Calculated properties

Formula & Space group & Method & Formation enthalpy [eV/atom] \\
\hline
holmium nickel silicide (Ho$_{2}$NiSi) & No. 11 & r2SCAN meta-GGA & -0.7 \\
yttrium hafnium nitride (YHf$_{3}$N$_{4}$) & No. 166 & DFT (PBEsol) & -1.9 \\